First-principles data

crystal; system; method; remark; reaction energy of the ligand's uptake [eV]
fluorinated m-ZrO2(-111) with 18.0 F/nm²; "reaction Zr* + F* + CH3OH(g) → Zr(OCH3)* + HF(g) at a top Zr atom (originally bonded to 6 F; already out on the surface, 6.4 Å from its lattice site), for a reconstructed variant of the surface, lateral cell area 1.33 nm²"; r2SCAN+rVV10; "not checked against measurements; includes a rearrangement of the surface; the surface has many rebuilt forms, and lower ones may exist; the surface is metastable, as it has a lower form"; 0.01
β-ZrF4(100) with one added ZrF4 unit; reaction Zr(HCOO)2* + F* + HCOOH(g) → Zr(HCOO)3* + HF(g) at the added Zr atom (originally bonded to 6 F), 1.54 nm² cell; rev-vdW-DF2//r2SCAN+rVV10; not checked against measurements; -0.08